DFT results

r²SCAN run on orthorhombic Al3Cu2NiHf2Sc (Amm2) finished: plasma frequency = 3.28 eV, Fermi-surface rms average of v_F = 3.65 ×10⁵ m/s, resistivity–mean free path product (ρλ) = 17.5 ×10⁻¹⁶ Ω m², lowest free-carrier plasma energy = 2.77 eV, maximum plasma frequency = 3.93 eV, resistivity scaling figure of merit ρλ for the best axis = 12.3 ×10⁻¹⁶ Ω m²